KTlO (space group R-3m) | rev-vdW-DF2 | enthalpy of formation -0.90 eV per atom
Cs$_2$K$_3$NaH$_4$Br$_2$ (space group Amm2) | WC (remark: doubtful: it includes the strain energy of another functional's geometry) | enthalpy of formation -0.73 eV per atom
BaSnO2 (space group Pmmn) | PBEsol | enthalpy of formation -1.97 eV per atom
YAgSeS (space group P3m1), (2,2) superlattice | PET-OMAD-S (machine-learned potential) | enthalpy of formation -1.28 eV per atom
VPtSSe$_3$ (space group Pm) | HSE06+D3(BJ) | enthalpy of formation -0.68 eV per atom
CuInSiO$_4$ (space group Imma) | PBEsol | enthalpy of formation -1.71 eV per atom
TiMo$_2$AlN$_4$ (space group P3m1) | PET-OMAD-S (machine-learned potential) | enthalpy of formation -0.87 eV per atom
WCo3Al2 (space group P4/mmm) | MS-PBEl | enthalpy of formation -0.41 eV per atom